HSE06 on r²SCAN geometries run on amorphous InGaZnO4 (cooled at 270 K/ps), Zn atom (bonded to 4 O at 1.95 to 2.04 Å), defect-free, quenched sample 1 (remark: such values missed their lab check; a learned potential made the glass) finished: ⁶⁷Zn quadrupole coupling constant (C_Q) = 13.1 MHz